Ag12Al5Ga (P-62m) by PET-OMat-S (machine-learned potential) -> ΔHf -0.08 eV per atom
Sn2GeCl8 (P21/c) by DFT-r2SCAN (remark: doubtful: it includes the strain energy of another functional's geometry) -> ΔHf -0.99 eV per atom
In2Ga4Te3SSe2 (Cm) by r²SCAN+D3(BJ) -> ΔHf -0.51 eV per atom
K2HfH2F4 (Amm2) by SevenNet-l3i5 (machine-learned potential) -> ΔHf -2.34 eV per atom